Computed values

Calculations on tetragonal AgAuF6 (P4_2/mcm) with r2SCAN+rVV10 yield a magnetic moment per atom of 0.00 μB per atom.
Calculations on rhombohedral TbCuO2 (R-3m) with r2SCAN yield a mean atomic volume of 15.5 Å³ per atom.
Calculations on rhombohedral Ce2ScB4 (R-3m) with PBE yield a formation energy from the elements of -0.58 eV/atom.
With r2SCAN, we obtain for tetragonal Tl3MgOF5 (I4mm) a mean atomic volume of 15.8 Å³ per atom.